crystal	space group	system	functional	remark	spin-spin contribution to the zero-field splitting D [MHz]	magnitude of the spin-spin contribution to the fine-structure parameter E [MHz]
4H-SiC	P63mc	Mg on Si's site next to Ti on Si's site, 4H polytype, charge 0, spin 1, on the quasi-cubic site of Si and the quasi-cubic site of Si, about C1 symmetry	HSE06	such values missed their lab check; the ground state is unsure; not corrected for spin contamination; D's sign means little	1476	419